Calculated properties

## Pt2GeSi2 (010) surface (P2_1/m), film 7.2 angstroms in thickness
DFT-PBEsol results
density of states within about 0.2 eV of the Fermi level: 0.548 states/eV per atom